Calculated properties

r²SCAN with semicore states gives an In atom (bonded to 6 O at 2.11 to 2.25 Å) in amorphous indium gallium zinc oxide with an atomic ratio of In:Ga:Zn = 2:1:1 (undefected host, quenched structure no. 8) (remark: such values missed their lab check, which had only other elements; a learned potential made the glass) a quadrupole coupling C_Q of ¹¹⁵In of -100 MHz. r2SCAN gives an O atom (bonded to 4 Zn; 2.65 Å from the defect) at interstitial H (charge -1; as H on metal; nearest metals Zn at 1.7 Å, Zn at 1.7 Å, Zn at 2.2 Å, Zn at 2.8 Å and Zn at 3.4 Å) in a-Ga-Zn-O (cation ratio Ga:Zn = 1:5) (remark: such values missed their lab check; a learned potential made the glass; usually not the lowest form at this charge) a quadrupole coupling C_Q of ¹⁷O of -2.01 MHz and a field-gradient asymmetry η of 0.77.